First-principles data

Zr3Pt4Sb4 (#121); r²SCAN; highest phonon frequency: 232 cm-1; mean phonon frequency: 145 cm-1; Debye temperature of the mean phonon frequency: 277 K; widest phonon gap: 13 cm-1; zero point energy: 26.9 meV/atom; isochoric specific heat at 298 K: 0.170 J/(g K)
BaGa2Sb2O7 (#155), valence-band holes; HSE06 + SOC; Seebeck coefficient at 300 K (doping 1e+18 per cm³): 556 μV/K; Seebeck coefficient at 300 K (doping 1e+19 per cm³): 359 μV/K; Seebeck coefficient at 300 K (doping 1e+20 per cm³): 176 μV/K; Seebeck coefficient at 300 K (doping 1e+21 per cm³): 69 μV/K